Relaxed structures from a DFT study of Al on In's site at the In core of the 90° Shockley partial in InP (F-43m)

They can include metastable forms and reference structures, such as a clean host or a free molecule. Learned potentials proposed many of the starting structures, and made any amorphous part.

The defect in the dipole's cell (AlIn287P288, charge +3, net moment 1 μB), relaxed in r2SCAN:
576
Lattice="20.4103 -20.5032 0.021 22.9027 20.5032 -0.0398 0 0 16.707" pbc="T T T"
In 23.613 -16.65 0.023
P 16.28 -14.096 0.013
P 23.508 -14.094 0.011
In 18.699 -13.242 0.011
P 11.412 -10.679 0.026
P 28.3 -7.246 -0.002
In 8.953 -6.378 0.021
In 30.704 -6.421 0.017
P 30.784 -3.858 0.004
P 37.698 -3.924 -0.002
P 8.865 -3.809 0.025
In 3.965 -2.982 0.017
In 1.125 0.431 0.012
P 36.881 2.934 -0.006
In 39.297 3.848 -0.024
P 17.419 6.441 -0.006
P 24.59 6.425 -0.013
P 31.875 6.356 0.038
In 34.302 7.238 -0.005
In 19.821 7.286 -0.014
In 27.015 7.268 -0.003
P 19.832 9.833 -0.002
P 27.049 9.83 -0.007
In 15.043 10.641 0.025
In 22.232 10.697 -0.013
In 29.47 10.681 0.009
P 29.443 13.249 -0.01
P 22.182 13.252 -0.016
In 17.395 14.034 -0.008
In 24.587 14.105 -0.019
P 24.46 16.662 -0.034
In 19.645 17.497 -0.03
P 3.561 -0.44 0.084
In 8.242 0.44 0.082
In 14.606 0.677 0.085
In 31.861 3.777 0.11
P 15.008 13.183 0.083
In 33.188 -3.081 0.285
P 33.937 -0.611 0.901
P 36.011 -0.626 1.743
In 11.928 0.645 1.655
P 12.74 -3.744 1.947
In 12.664 -6.336 2.039
In 15.246 -2.956 2.031
P 30.042 -0.493 1.999
P 15.823 -0.429 2.039
P 22.947 -0.43 2.029
In 18.239 0.45 2.041
In 40.867 0.449 2.048
In 25.391 0.453 1.975
P 18.458 2.996 2.043
P 11.415 3.099 2.038
In 6.763 3.908 2.038
In 13.779 3.993 2.025
In 9.049 7.314 2.031
P 17.632 -17.507 2.095
In 20.04 -16.646 2.104
P 19.912 -14.092 2.098
P 27.082 -14.054 2.074
In 15.027 -13.278 2.102
In 22.314 -13.237 2.099
P 15.034 -10.696 2.098
P 22.283 -10.68 2.089
P 29.446 -10.658 2.074
In 31.86 -9.891 2.072
In 10.208 -9.783 2.118
In 17.461 -9.838 2.093
In 24.679 -9.812 2.09
P 31.848 -7.357 2.083
P 17.518 -7.266 2.088
P 24.717 -7.258 2.081
P 10.225 -7.191 2.107
In 19.946 -6.417 2.082
In 27.116 -6.408 2.081
P 20.098 -3.852 2.076
P 27.222 -3.852 2.068
P 5.23 -3.817 2.114
In 36.518 -3.138 2.101
In 22.526 -2.971 2.066
In 29.622 -3.034 2.087
In 7.646 -2.926 2.148
In 4.803 0.438 2.148
P 4.409 2.981 2.077
P 25.694 2.999 2.055
In 35.544 3.714 2.081
In 28.156 3.827 2.068
In 20.875 3.866 2.055
P 35.504 6.312 2.072
P 20.992 6.417 2.074
P 28.233 6.393 2.079
P 13.839 6.507 2.075
In 30.67 7.232 2.132
In 16.248 7.29 2.084
In 23.399 7.287 2.076
P 16.246 9.825 2.109
P 23.431 9.844 2.077
P 30.698 9.815 2.097
In 18.64 10.678 2.088
In 25.844 10.699 2.08
P 18.589 13.225 2.091
P 25.812 13.261 2.072
In 20.976 14.095 2.075
In 28.227 14.122 2.08
P 20.846 16.649 2.059
In 23.233 17.515 2.055
P 22.872 20.063 2.064
In 34.227 -6.53 2.217
P 33.028 2.885 2.249
P 7.276 -0.378 2.277
P 34.168 -3.995 2.407
In 32.349 0.417 2.645
P 12.369 -0.453 3.929
In 28.823 0.431 4.033
In 37.094 0.428 3.994
In 11.614 -2.935 4.1
P 19.359 -0.448 4.14
P 26.432 -0.431 4.122
P 39.579 -0.433 4.063
In 21.8 0.448 4.132
In 14.734 0.467 4.139
P 14.927 3.012 4.091
P 22.052 2.998 4.144
In 39.294 3.836 4.136
In 17.324 3.87 4.142
In 24.485 3.865 4.142
In 10.23 4 4.138
P 10.249 6.522 4.122
P 24.45 16.656 4.147
In 19.646 17.532 4.136
P 21.243 -17.518 4.189
In 23.638 -16.655 4.191
P 16.276 -14.107 4.185
P 23.509 -14.104 4.186
In 18.695 -13.248 4.185
In 25.895 -13.239 4.178
P 11.415 -10.687 4.199
P 18.674 -10.685 4.18
P 25.854 -10.691 4.174
In 28.245 -9.853 4.167
In 13.829 -9.787 4.177
In 21.087 -9.832 4.177
P 21.137 -7.27 4.17
P 28.247 -7.316 4.169
P 13.858 -7.195 4.158
In 30.663 -6.588 4.179
In 16.308 -6.386 4.164
In 23.543 -6.399 4.168
In 9.023 -6.266 4.197
P 30.641 -4.066 4.159
P 37.71 -3.895 4.203
P 16.426 -3.808 4.152
P 23.681 -3.842 4.158
P 9.059 -3.65 4.206
In 3.949 -2.988 4.193
In 18.902 -2.988 4.155
In 26.089 -2.978 4.155
P 3.593 -0.438 4.212
In 1.169 0.437 4.171
P 29.345 2.95 4.181
P 36.853 2.97 4.151
P 7.874 3.103 4.159
P 31.872 6.349 4.244
P 17.41 6.414 4.169
P 24.602 6.424 4.158
In 34.305 7.225 4.166
In 12.645 7.327 4.158
In 19.811 7.272 4.163
In 27.027 7.281 4.163
P 19.83 9.821 4.171
P 27.072 9.85 4.164
P 12.641 9.853 4.168
In 15.053 10.636 4.204
In 22.228 10.69 4.167
In 29.495 10.723 4.176
P 22.18 13.245 4.163
P 29.504 13.308 4.162
In 17.399 14.055 4.185
In 24.583 14.1 4.159
In 31.844 3.769 4.333
P 15.03 13.168 4.26
In 8.344 0.592 4.42
In 32.926 -3.119 4.485
P 32.249 -0.631 5.124
In 10.86 0.666 5.639
P 30.168 -0.631 5.943
P 36.129 -0.498 6.138
P 20.096 -3.845 6.241
In 29.585 -3.126 6.234
In 22.526 -2.971 6.245
P 22.918 -0.427 6.243
In 18.241 0.443 6.232
In 40.835 0.436 6.154
In 25.339 0.467 6.235
P 18.463 2.991 6.243
P 25.662 3.01 6.245
P 11.421 3.093 6.184
In 13.785 3.932 6.155
In 20.886 3.861 6.24
In 28.113 3.856 6.239
P 13.836 6.46 6.23
In 9.052 7.313 6.225
In 23.402 7.278 6.247
P 25.806 13.247 6.246
In 20.979 14.104 6.248
In 28.219 14.101 6.246
P 20.844 16.661 6.227
In 23.232 17.528 6.233
P 22.874 20.078 6.207
P 17.612 -17.516 6.267
In 20.029 -16.66 6.275
P 19.904 -14.102 6.275
P 27.083 -14.055 6.283
In 15.07 -13.231 6.273
In 22.309 -13.248 6.274
P 15.051 -10.661 6.261
P 22.277 -10.69 6.267
P 29.448 -10.655 6.261
In 31.853 -9.858 6.286
In 10.21 -9.786 6.286
In 17.474 -9.816 6.264
In 24.673 -9.824 6.26
P 24.707 -7.271 6.257
P 31.847 -7.325 6.295
P 10.225 -7.191 6.284
P 17.521 -7.247 6.25
In 19.95 -6.408 6.254
In 27.108 -6.44 6.26
In 12.661 -6.332 6.268
P 27.188 -3.888 6.254
P 5.212 -3.844 6.272
P 12.727 -3.732 6.281
In 15.235 -3.008 6.277
In 36.511 -3.044 6.275
In 7.62 -2.947 6.277
P 15.776 -0.462 6.251
In 4.675 0.436 6.341
P 4.392 2.985 6.273
In 35.639 3.839 6.28
In 6.749 3.906 6.27
P 20.991 6.413 6.251
P 28.22 6.416 6.26
P 35.554 6.4 6.256
In 16.236 7.282 6.253
In 30.655 7.26 6.308
P 16.244 9.818 6.291
P 23.431 9.835 6.253
P 30.693 9.836 6.273
In 18.641 10.666 6.26
In 25.844 10.686 6.252
P 18.599 13.212 6.263
In 34.239 -6.517 6.364
P 7.07 -0.441 6.388
P 33.216 2.94 6.43
P 34.193 -3.977 6.482
In 33.846 0.464 6.82
P 10.853 -0.363 8.117
P 26.626 -0.425 8.248
In 29.122 0.438 8.183
In 37.369 0.404 8.171
In 28.271 -9.799 8.347
P 21.135 -7.261 8.346
P 13.888 -7.239 8.334
In 23.545 -6.396 8.345
P 16.472 -3.841 8.348
P 23.689 -3.833 8.335
In 18.928 -2.996 8.338
In 26.099 -2.953 8.334
In 11.3 -2.918 8.3
P 19.336 -0.451 8.336
P 39.76 -0.449 8.287
In 21.758 0.45 8.327
In 15.069 0.698 8.325
P 36.882 2.935 8.348
P 7.939 2.992 8.34
P 22.041 2.997 8.339
P 29.378 2.979 8.305
P 14.899 3.167 8.338
In 39.298 3.849 8.329
In 17.358 3.918 8.335
In 24.472 3.874 8.336
In 10.258 3.958 8.263
P 17.416 6.448 8.346
P 24.588 6.427 8.343
P 10.25 6.484 8.309
In 34.302 7.239 8.348
In 12.65 7.279 8.323
In 19.824 7.287 8.341
P 12.651 9.808 8.338
P 27.051 9.833 8.348
In 22.234 10.698 8.341
P 22.185 13.254 8.338
P 29.45 13.257 8.343
In 17.397 14.037 8.347
In 24.59 14.107 8.334
P 24.465 16.664 8.32
In 19.646 17.499 8.324
P 21.233 -17.518 8.368
In 23.624 -16.65 8.378
P 16.281 -14.094 8.365
P 23.512 -14.094 8.364
In 18.699 -13.239 8.364
In 25.886 -13.19 8.354
P 11.412 -10.677 8.379
P 18.673 -10.675 8.356
P 25.873 -10.644 8.351
In 13.838 -9.818 8.356
In 21.087 -9.825 8.354
P 28.302 -7.25 8.35
In 8.96 -6.367 8.374
In 16.328 -6.413 8.351
In 30.706 -6.425 8.375
P 30.784 -3.861 8.359
P 37.699 -3.922 8.352
P 8.88 -3.793 8.379
In 3.971 -2.979 8.37
P 3.569 -0.437 8.447
In 1.131 0.433 8.37
In 8.306 0.438 8.418
P 31.875 6.357 8.392
In 27.014 7.271 8.351
P 19.834 9.834 8.351
In 15.045 10.647 8.381
In 29.472 10.687 8.363
P 15.009 13.189 8.438
In 31.86 3.777 8.463
In 33.188 -3.082 8.64
P 33.937 -0.613 9.255
P 36.01 -0.626 10.097
P 12.726 -3.756 10.318
In 25.382 0.452 10.335
In 11.525 0.66 10.298
P 17.633 -17.507 10.448
P 27.081 -14.047 10.429
P 15.034 -10.695 10.449
P 22.284 -10.681 10.44
P 29.447 -10.655 10.432
In 31.862 -9.893 10.447
In 17.46 -9.835 10.448
In 24.68 -9.814 10.441
P 31.849 -7.359 10.446
P 17.516 -7.262 10.447
P 24.718 -7.26 10.432
In 19.945 -6.415 10.437
In 27.117 -6.411 10.433
In 12.659 -6.35 10.397
P 27.223 -3.855 10.42
P 20.095 -3.849 10.434
In 15.224 -2.98 10.403
In 22.525 -2.972 10.421
In 29.622 -3.035 10.441
P 30.045 -0.494 10.351
P 22.934 -0.429 10.397
In 18.211 0.445 10.424
In 40.865 0.449 10.4
P 4.414 2.982 10.44
P 18.438 2.993 10.439
P 25.69 2.997 10.407
P 11.368 3.15 10.415
In 35.544 3.714 10.433
In 28.153 3.825 10.42
In 6.763 3.918 10.411
In 20.865 3.863 10.428
P 35.504 6.312 10.424
P 20.986 6.414 10.432
P 28.232 6.392 10.432
P 13.827 6.475 10.43
In 9.046 7.318 10.39
In 16.236 7.279 10.443
In 23.396 7.286 10.431
P 23.43 9.843 10.433
In 18.635 10.671 10.442
In 25.844 10.701 10.434
P 18.587 13.22 10.444
P 25.815 13.264 10.427
In 20.974 14.092 10.428
In 28.231 14.127 10.433
P 20.846 16.646 10.412
In 23.233 17.514 10.407
P 22.868 20.062 10.414
In 20.042 -16.646 10.456
P 19.913 -14.092 10.45
In 15.027 -13.277 10.454
In 22.316 -13.237 10.45
In 10.206 -9.787 10.472
P 10.22 -7.194 10.462
P 5.237 -3.809 10.467
In 36.518 -3.138 10.455
In 7.652 -2.914 10.5
P 15.736 -0.421 10.451
In 4.833 0.441 10.499
In 13.773 3.955 10.502
In 30.669 7.231 10.485
P 16.241 9.815 10.463
P 30.696 9.814 10.451
In 34.227 -6.531 10.574
P 7.325 -0.358 10.627
P 33.029 2.885 10.601
P 34.168 -3.996 10.762
In 32.35 0.417 10.999
In 37.093 0.428 12.347
P 12.344 -0.489 12.373
P 39.578 -0.436 12.415
In 28.825 0.431 12.384
P 21.242 -17.519 12.542
In 23.635 -16.655 12.548
P 16.276 -14.108 12.537
P 23.507 -14.103 12.539
In 18.695 -13.25 12.536
In 25.892 -13.236 12.535
P 18.675 -10.687 12.531
P 25.851 -10.689 12.528
In 28.242 -9.852 12.523
In 13.831 -9.793 12.531
In 21.088 -9.834 12.529
P 21.139 -7.273 12.521
P 28.246 -7.315 12.523
P 13.859 -7.202 12.513
In 30.661 -6.584 12.536
In 16.305 -6.38 12.525
In 23.544 -6.403 12.519
P 30.64 -4.064 12.514
P 16.418 -3.798 12.52
P 23.683 -3.846 12.509
In 3.948 -2.986 12.546
In 11.588 -2.984 12.478
In 18.895 -2.987 12.513
In 26.09 -2.981 12.506
P 3.594 -0.437 12.548
P 19.3 -0.441 12.532
P 26.435 -0.435 12.472
In 1.168 0.436 12.517
In 21.759 0.442 12.495
P 29.346 2.949 12.531
P 22.052 2.99 12.503
P 36.853 2.97 12.503
P 7.888 3.131 12.533
In 39.293 3.835 12.488
In 17.289 3.872 12.538
In 24.485 3.861 12.496
P 17.4 6.412 12.529
P 24.599 6.42 12.512
P 10.244 6.544 12.49
In 34.305 7.224 12.519
In 12.659 7.287 12.54
In 19.804 7.269 12.521
In 27.024 7.278 12.516
P 12.649 9.82 12.533
P 19.825 9.816 12.526
P 27.069 9.847 12.517
In 22.223 10.687 12.522
In 29.492 10.718 12.531
P 22.178 13.242 12.516
P 29.498 13.303 12.517
In 17.397 14.05 12.539
In 24.581 14.099 12.513
P 24.45 16.655 12.5
In 19.644 17.528 12.488
P 11.415 -10.689 12.551
In 9.016 -6.278 12.556
P 37.709 -3.9 12.556
P 9.04 -3.662 12.566
In 14.684 0.524 12.582
P 14.852 3.074 12.629
In 10.243 4.031 12.562
P 31.872 6.348 12.597
In 15.052 10.626 12.562
P 15.029 13.159 12.615
In 31.846 3.769 12.685
In 32.926 -3.119 12.839
In 8.368 0.626 12.796
P 32.25 -0.63 13.477
In 10.866 0.684 14.085
P 30.169 -0.628 14.295
P 36.13 -0.499 14.492
In 40.834 0.434 14.505
P 11.555 3.124 14.548
P 17.609 -17.518 14.619
In 20.025 -16.661 14.627
P 19.903 -14.104 14.627
P 27.077 -14.048 14.641
In 15.07 -13.234 14.627
In 22.307 -13.249 14.627
P 15.051 -10.664 14.615
P 22.276 -10.691 14.62
P 29.444 -10.648 14.618
In 31.854 -9.864 14.638
In 10.21 -9.79 14.64
In 17.475 -9.82 14.616
In 24.671 -9.824 14.614
P 17.524 -7.253 14.601
P 24.706 -7.271 14.611
P 31.847 -7.329 14.647
P 10.225 -7.198 14.639
In 19.952 -6.411 14.605
In 27.106 -6.439 14.613
In 12.664 -6.345 14.626
P 20.098 -3.85 14.592
P 27.187 -3.888 14.607
P 5.205 -3.847 14.626
P 12.736 -3.749 14.64
In 29.583 -3.122 14.587
In 15.233 -2.955 14.638
In 22.526 -2.976 14.596
In 36.511 -3.046 14.628
In 7.609 -2.942 14.637
P 22.917 -0.433 14.584
In 18.134 0.439 14.632
In 25.338 0.465 14.581
P 4.389 2.986 14.629
P 18.466 2.979 14.601
P 25.668 3.007 14.595
In 35.639 3.838 14.634
In 6.742 3.914 14.639
Al 13.772 3.929 14.574
In 20.883 3.854 14.596
In 28.116 3.855 14.591
P 13.825 6.306 14.587
P 20.989 6.408 14.604
P 28.22 6.414 14.612
P 35.554 6.399 14.61
In 16.203 7.239 14.618
In 9.046 7.322 14.595
In 23.399 7.275 14.6
P 16.228 9.783 14.646
P 23.428 9.832 14.606
P 30.692 9.832 14.626
In 18.625 10.646 14.615
In 25.841 10.683 14.606
P 18.591 13.196 14.617
P 25.802 13.244 14.599
In 20.971 14.095 14.601
In 28.215 14.099 14.601
P 20.84 16.654 14.58
In 23.228 17.523 14.585
P 22.874 20.075 14.555
In 34.238 -6.519 14.717
P 7.053 -0.435 14.722
P 15.659 -0.404 14.718
In 4.662 0.435 14.682
In 30.655 7.257 14.661
P 34.193 -3.979 14.835
P 33.216 2.939 14.784
In 33.847 0.465 15.173
P 10.692 -0.419 16.442
In 29.123 0.439 16.535
In 37.371 0.403 16.525
In 11.285 -2.941 16.635
P 26.628 -0.425 16.594
P 39.763 -0.45 16.64
P 14.867 3.195 16.558
In 10.311 3.941 16.62
P 21.225 -17.52 16.72
In 25.882 -13.187 16.713
P 18.673 -10.678 16.709
P 25.869 -10.642 16.707
In 13.839 -9.822 16.711
In 21.087 -9.827 16.708
In 28.267 -9.794 16.703
P 21.136 -7.264 16.699
P 13.892 -7.245 16.69
In 16.33 -6.413 16.698
In 23.545 -6.397 16.699
P 16.475 -3.847 16.685
P 23.69 -3.835 16.687
In 18.927 -3 16.688
In 26.099 -2.953 16.687
P 19.348 -0.46 16.668
In 21.762 0.447 16.665
P 7.969 3 16.683
P 22.056 2.992 16.683
P 29.379 2.979 16.659
In 17.317 3.906 16.665
In 24.482 3.873 16.685
P 10.252 6.472 16.663
In 12.659 7.251 16.656
P 12.655 9.786 16.678
